First-principles data

crystal	system	method	remark	result
H loss from adsorbed Si3H8 to give SiH3SiHSiH3* and H* on the Ni/Si termination of NiSi(111) after preadsorption of 1.7 CH2CHCH2/nm²	cell cross-section 1.16 nm^2	rev-vdW-DF2	getting through the layer probably has a higher barrier	Si-H distance in the transition state (breaking bond) 1.94 Å; magnitude of the transition state's imaginary frequency (rigid slab) 127 cm-1; net Bader charge on the adsorbate in the transition state -0.43 e; zero-point correction to the forward barrier -0.08 eV
SiHI2(a) → SiI2(a) + H(a) on the Si-terminated (110) face of Mo5Si3	-	rev-vdW-DF2	-	Si-H distance in the transition state (breaking bond) 2.77 Å; magnitude of the transition state's imaginary frequency (rigid slab) 629 cm-1; net Bader charge on the adsorbate in the transition state -0.82 e; zero-point correction to the forward barrier -0.06 eV
reaction SiHCl3* → SiCl3* + H* on Si-terminated PtSi(011) (axes b < a < c) precovered with 3.8 PF3 per nm²	cell cross-section 1.58 nm^2	rev-vdW-DF2	the layer has a lower arrangement that the search missed	Si-H distance in the transition state (breaking bond) 1.63 Å; magnitude of the transition state's imaginary frequency (rigid slab) 157 cm-1; net Bader charge on the adsorbate in the transition state -0.21 e; zero-point correction to the forward barrier -0.09 eV
cleavage of SiH4* into SiH3* + H* on a tetragonal WSi2(112) slab terminated by Si and pre-covered by 4.0 N(CH3)2 per nm²	cell cross-section 1.24 nm^2	rev-vdW-DF2	-	Si-H distance in the transition state (breaking bond) 1.81 Å; magnitude of the transition state's imaginary frequency (rigid slab) 292 cm-1; net Bader charge on the adsorbate in the transition state -0.43 e; zero-point correction to the forward barrier -0.04 eV
adsorbed Si3H8 → adsorbed SiH3SiH2SiH2 + adsorbed H on Co/Si-terminated CoSi(100) bearing 3.2 Me-amd ligands per nm²	1.56 nm² cell, Me-amd: N,N'-dimethylacetamidinate	rev-vdW-DF2	the layer has a lower arrangement that the search missed	Si-H distance in the transition state (breaking bond) 2.02 Å; magnitude of the transition state's imaginary frequency (rigid slab) 962 cm-1; net Bader charge on the adsorbate in the transition state -0.51 e; zero-point correction to the forward barrier -0.07 eV
the reaction Si2H6* + F* → SiH3SiH2* + HF* on Si/Ti-terminated Ti5Si3(0001)	-	rev-vdW-DF2	the program warned about an electronic state; a much lower path may exist	Si-H distance in the transition state (breaking bond) 1.86 Å; H-F distance in the transition state (forming bond) 1.15 Å; magnitude of the transition state's imaginary frequency (rigid slab) 793 cm-1; net Bader charge on the adsorbate in the transition state -1.13 e; zero-point correction to the forward barrier -0.07 eV
cleavage of SiH2Cl2* into SiHCl2* + H* on a CoSi2(111) slab terminated by Si and pre-covered by 3.6 CO per nm²	cell cross-section 1.12 nm^2	rev-vdW-DF2	-	Si-H distance in the transition state (breaking bond) 1.73 Å; magnitude of the transition state's imaginary frequency (rigid slab) 515 cm-1; net Bader charge on the adsorbate in the transition state -0.26 e; zero-point correction to the forward barrier -0.07 eV
the reaction SiH4* → SiH3* + H* on Si-terminated Mo3Si(110) precovered with 6.7 I per nm²	1.35 nm² cell	rev-vdW-DF2	the layer rearranges into a higher form than its reference, and a lower one may exist	Si-H distance in the transition state (breaking bond) 2.60 Å; magnitude of the transition state's imaginary frequency (rigid slab) 264 cm-1; net Bader charge on the adsorbate in the transition state -0.62 e; zero-point correction to the forward barrier -0.08 eV
cleavage of Si2H6* into SiH3SiH2* + H* on a tetragonal MoSi2(112) slab terminated by Si and pre-covered by 9.7 CO per nm²	cell cross-section 1.24 nm^2	rev-vdW-DF2	the layer has a lower arrangement that the search missed; the surface itself rearranges; the layer rearranges into a higher form than its reference, and a lower one may exist; may include a further rebuilding of the surface; a lower path may have been missed	Si-H distance in the transition state (breaking bond) 1.71 Å; magnitude of the transition state's imaginary frequency (rigid slab) 104 cm-1; net Bader charge on the adsorbate in the transition state -0.02 e; zero-point correction to the forward barrier -0.05 eV
reaction SiH3N(CH3)2* → SiH2N(CH3)2* + H* on Ru/Si-terminated CsCl-type RuSi(110) with 6.2 CO per nm² preadsorbed	cell cross-section 0.97 nm^2	rev-vdW-DF2	the surface itself rearranges	Si-H distance in the transition state (breaking bond) 3.27 Å; magnitude of the transition state's imaginary frequency (rigid slab) 395 cm-1; net Bader charge on the adsorbate in the transition state -0.33 e; zero-point correction to the forward barrier -0.05 eV